| crystal | symmetry | functional | enthalpy of formation [eV per atom] |
|---|---|---|---|
| Ta4Ge | P2 | r²SCAN | -0.21 |